Simulation summary

r²SCAN gives BaBi(BF4)F6 (Pnma) an atomic volume of 16.6 Å^3/atom.